DFT results

compound, system, functional, remark, result
Al(CH3)2Cl* → Al(CH3)2* + Cl* on Al/Cu-terminated θ-CuAl2(101), -, RPBE//rev-vdW-DF2, this method puts whole depositions too far uphill, "reaction energy E_rxn, non-interacting separate adsorbates 0.06 eV"
elementary step HCOOH* → HCO* + OH* over Mo(321) in the presence of 1.2 preadsorbed C6H6 species per nm², 1.67 nm² cell, optB88-vdW//rev-vdW-DF2, not checked against measurements, "reaction energy E_rxn, non-interacting separate adsorbates -1.72 eV"
amorphous GeS2, "reaction Ge-S + H2S → Ge-SH + H-S of one molecule with one Ge-S bond, at one 2.42 Å bond picked for a low product, with the attacked Ge bonded to 2 S, and the leaving S to 2 Ge at an angle of 89° to the bond", PBE0-D3(BJ) on r2SCAN+rVV10 geometries, the same calculation in r2SCAN+rVV10 missed its lab check on reaction energies; a learned potential made the glass; other bonds change too; the search may have missed a lower form, reaction energy relative to the gas-phase molecule and the pristine glass (negative = exothermic) -0.29 eV
reaction (Cp)* → cyclo[CCHCHCHCH]* + H* on Si-terminated hexagonal MoSi2(10-11), -, optB88-vdW//rev-vdW-DF2, not checked against measurements, "reaction energy E_rxn, non-interacting separate adsorbates -0.60 eV"
reaction Ru(cymene)(chd)* + O* → Ru(cymene)* + cyclo[CH(O)CH2CH2CHCHCH]* on Ru(10-11), "chd: 1,3-cyclohexadiene, cymene: p-cymene", optB88-vdW//rev-vdW-DF2, this method puts whole depositions too far uphill, "reaction energy E_rxn, non-interacting separate adsorbates -2.40 eV"
hydrogen-passivated Ge(100)-2×1 surface with one hydrogen atom on each dimer atom, "etch step (*Ge)2(*GeH)GeH + Br(g) → (*Ge)2(*GeH)Ge• + HBr(g) (Br• taking H), 1.28 nm² cell", RPBE//r2SCAN+rVV10, not checked against measurements; the path is probably at a poor site; without the halogen atom's spin-orbit coupling, energy of the separated products relative to the separated reactants -0.92 eV; reaction energy from separated reactants to adsorbed products -0.86 eV
"fluorinated β-Ga2O3(010), with 11.6 F per nm²", "ligand transfer F* + GaCl3 → Cl* + GaFCl2, which hands Cl to a top Ga atom (originally bonded to 3 F and 2 O), 1.37 nm² cell", rev-vdW-DF2//r2SCAN+rVV10, "not checked against measurements; the ligand ends on another atom; the surface is metastable, as it has a lower form", energy change from the most tightly bound state found to the separated products 1.65 eV
BHF2* → BHF* + F* on Pt(111), -, rev-vdW-DF2, not checked against measurements, "reaction energy E_rxn, non-interacting separate adsorbates 1.25 eV"
dissociation step Si2H6(ad) → 2 SiH3(ad) on Ir(111) initially covered with 3.1 × 10¹⁴ acac per cm², "1.61 nm² cell, acac: acetylacetonate", r2SCAN+rVV10//rev-vdW-DF2, "not checked against measurements; it may split as it lands; a bond is so stretched that an adsorbate may be little more than its pieces; the layer rearranges into a higher form than its reference, and a lower one may exist; the layer has a lower arrangement that the search missed; the search may have missed a lower arrangement of the layer", "reaction energy E_rxn, non-interacting separate adsorbates -4.05 eV"
cyclo[C(CH2)CCHCHCH]* + * → cyclo[C(CH2)CCCHCH]* + H* on Al-terminated ZrAl3(110) in the D0_23 structure, -, optB88-vdW//rev-vdW-DF2, not checked against measurements, "reaction energy E_rxn, non-interacting separate adsorbates -0.20 eV"
α-cristobalite SiO2(101) with 4.9 NH2 per nm², "etch step (*O)3SiF + HCl(g) → (*O)2SiClF + *OH (HCl breaking the Si-O back bond), 1.63 nm² cell", RPBE//r2SCAN+rVV10, "not checked against measurements; the surface is metastable, as it has a lower form", energy of reaction (infinitely separated reactants to product) 1.10 eV; relative energy of the product at the best site found (separated reactants as zero) 0.53 eV
the reaction ZrBr4* + H* → ZrBr3* + HBr* on Si-terminated ZrSi2(021) (axes c < a < b), -, RPBE//rev-vdW-DF2, this method puts whole depositions too far uphill, "reaction energy E_rxn, non-interacting separate adsorbates 1.15 eV"